tetragonal CaClAt (space group P4/nmm); rVV10; maximum zone-centre vibrational frequency of the computational cell 241.8 cm^-1
tetragonal SrCaF₄ (space group P4/mmm); r2SCAN; maximum zone-centre vibrational frequency of the computational cell 384.6 cm^-1; ΔH_mix relative to CaF₂ (Fm3̄m) and SrF₂ (Fm3̄m) 16.16 meV/atom